First-principles data

With GGA-PBEsol, we obtain for ordered Hf₀.₅Ti₀.₅N (P4/mmm) an electronic DOS in a window of about ±0.4 eV centered on the Fermi energy of 0.392 states/eV per atom, a Hill-averaged shear modulus G_H of 182.7 GPa, a Hill-averaged Young's modulus of 453.1 GPa, a Voigt-Reuss-Hill Poisson ratio ν_VRH of 0.240, a longitudinal sound speed in the polycrystalline material of 7.301 km s⁻¹ and a speed of sound (shear waves, polycrystal) of 4.271 km s⁻¹.
Calculations on the Mo_Zr defect in ZrTi₂N₃ (I4/mmm) (site fraction 1/5) with optB88-vdW yield an electronic DOS in a window of about ±0.4 eV centered on the Fermi energy of 0.412 states/eV per atom.
Calculations on WNbS₃Te (P3m1) with GGA-PBE (remark: doubtful) yield an electronic DOS in a window of about ±0.4 eV centered on the Fermi energy of 0.485 states/eV per atom.
Calculations on YCo5 (P6/mmm) with GGA-PBEsol (remark: doubtful) yield an electronic DOS in a window of about ±0.4 eV centered on the Fermi energy of 1.373 states/eV per atom.